We ran DD-r²SCAN on F in an interstitial position in cubic In2O3 (M_tot = 1 μ_B at q = 0, M_tot = 0 μ_B at q = -1) (remark: such values missed their lab check) and found that its vertical emission energy for radiative capture of an electron by the defect in charge state 0 is 0.21 eV.
When the etch step (*O)3Si(OH) + HF(g) + NH3(g) → (*O)3SiF + H2O(g) + NH3(g) (HF replacing OH, with NH3 as the proton's relay) on amorphous SiO2 (4.1 OH/nm²) (Si site, starting Si-O bonds (Å): 1.59, 1.61, 1.64, 1.65, cell 1.45 nm²) is calculated with rev-vdW-DF2//r²SCAN+rVV10 (remark: not checked against measurements; a proton is already shared or passed in the adsorbed state; one patch of a glass that a learned potential made; one site of one small amorphous model; the surface is metastable, as it has a lower form), the initial-state coadsorption energy E_coads for both molecules (negative values indicate binding) is -1.81 eV.
When zinc blende GaN co-doped with 8.33% Be and 8.33% Si on the cation sites (zero pressure, one Ga40Be4Si4N48 SQS) is calculated with LDA (remark: not checked against measurements), the cell length a is 4.388 Å.
We ran r²SCAN+rVV10//rev-vdW-DF2 on scission of surface-bound Ir(CH2CH)(C2H4) into surface-bound Ir(CH2CH) and C2H4 on Ir(100) (remark: this method puts whole depositions too far uphill) and found that its reaction energy with each species adsorbed separately is 0.23 eV.
We ran r²SCAN + T-matrix on interstitial Si in wurtzite GaN (space group P63mc) (charge +4) (remark: not checked against measurements; the defect's scattering is probably a little low; a charged defect's resonance can depend on the cell's size) and found that its ν_res, lowest resonant scattering frequency of phonons, sharp or broad, from phase shifts is 2.4 THz.
When Mg on Ga's site next to a vacancy of P in zinc-blende GaP (space group F-43m) (charge -2, atom: Mg with 3 P at 2.52 to 2.62 Å and 1 Ga at 2.87 Å, part of the defect) is calculated with r²SCAN ΔSCF (remark: such values missed their lab check, which had only other elements; one k-point can split like atoms by about 0.3 eV; the frozen core may make Mg's shifts 10 to 20% too large), the ΔE_B(Mg 2p) relative to Mg_Ga (q = -1) is 0.50 eV, the Mg 2p BE shift due to initial-state effects, relative to the Mg-on-Ga defect at q = -1 is 0.67 eV and the core-hole screening contribution to the Mg 2p binding-energy shift with respect to substitutional Mg_Ga with charge -1 is -0.17 eV.
When the recoil ejection of O from the surface of initially clean Al(110) with 2.2 O atoms added per nm² (T = 0 K, cell area A = 0.90 nm², outward recoil ⊥ surface, outermost O bound to 3 substrate Al atoms) is calculated with r²SCAN molecular dynamics (remark: not checked against measurements), the outward kinetic energy of escaped oxygen (estimated, 9.691 eV recoil) is 0.81 eV and the outward kinetic energy of escaped oxygen (estimated, 10.64 eV recoil) is 2.08 eV.
When a surface O atom (bonded to H and 2 Hf, and to Ta of the adsorbate; 2.4 Å below the adsorbate-free surface's top heavy atom) beside intact adsorbed TaF5 on amorphous HfO2 with a surface OH density of 6.7 nm⁻² (surface concentration Γ = 0.84 nm⁻²) is calculated with r²SCAN ΔSCF on r²SCAN+rVV10 geometries (remark: its lab check passed, but had no case like this; one small patch, and a learned potential made the glass), the O 1s binding energy (referenced to the vacuum level of the adsorbate-free surface, calibrated to one measured line) is 536.95 eV, the E_B(O 1s) − E_B(substrate O 1s) is 2.61 eV, the initial-state contribution to the substrate-referenced oxygen 1s binding-energy shift is 1.62 eV and the ΔBE_final(O 1s) vs. substrate peak is 0.99 eV.
We ran PBEsol on HSE06 geometries on Mg on C's site next to Si on C's site in C (space group Fd-3m) (charge -1, spin 1/2, about Cs symmetry) and found that its total net spin on carbon atoms is 0.96 electrons, its total net spin on magnesium atoms is 0.03 electrons and its total net spin on silicon atoms is 0.02 electrons.
We ran harmonic transition-state theory on optB88-vdW//rev-vdW-DF2 on surface decomposition of CH3CCH* to CH3CC* + H* on the Al termination of Ni2Al3(10-11) (remark: the same calculation in rev-vdW-DF2 missed its lab check on barriers) and found that its log10(k_1/s⁻¹), forward step, T = 200 °C is -0.9, its log10(k_1/s⁻¹), forward step, T = 300 °C is 1.7, its log10(k_1/s⁻¹), forward step, T = 400 °C is 3.4, its log10 of the reverse rate constant in s⁻¹ at 300 °C, per site at unit coverages is 4.1 and its common logarithm of the reaction probability per molecule striking the surface from the gas at 300 °C is 0.0.
We ran r²SCAN with a full core hole on a random O atom in amorphous In-Ga-Zn oxide (In:Ga:Zn = 3:1:2) (defect-free) (remark: such values missed their lab check; a learned potential made the glass) and found that its centroid of the O K-edge X-ray absorption spectrum between 528 and 548 eV, broadened by 1 eV, aligned to the experimental peak of ZnO and averaged over 56 sites is 538.45 eV, its O K-edge absorption centroid (528–548 eV, 1 eV broadening, calibrated to the measured ZnO peak, minimum over 56 sites) is 538.07 eV, its highest O K-edge XAS centroid among 56 sites (528–548 eV window, 1 eV broadening, aligned to the experimental peak of ZnO) is 539.05 eV, its O K-edge centroid scatter (1σ, 56 sites) is 0.22 eV, its E_centroid (O K-edge XAS, 528–548 eV, 1 eV broadening, calibrated to expt. ZnO peak, avg. of the 3 sites bonded to 2 In + 1 Ga) is 538.35 eV and its site-averaged O K-edge XANES centroid for O coordinated by 2 In + 1 Ga + 1 Zn (4 sites, range 528–548 eV, broadening 1 eV, aligned to the experimental ZnO peak) is 538.50 eV.
We ran r²SCAN on an O atom (bonded to 3 Ga; 2.67 Å from the defect) at an O vacancy holding one H (charge +1; as H on metal; the missing O was bonded to 3 Ga; nearest metals Ga at 1.7 Å, Ga at 1.9 Å, Ga at 2.3 Å, Ga at 3.0 Å and Ga at 3.7 Å) in Ga2O3 in the amorphous state (remark: not checked against measurements; a learned potential made the glass; without the cell's charged background, about 0.2 eV higher per unit of positive charge; with the core hole its sign may differ) and found that its initial-state O 1s core-level shift (CLS) from the mean O binding energy in the defect-free film is 0.69 eV and its ΔE_B(O 1s, initial state) with respect to the same site in the defect-free cell is 0.36 eV.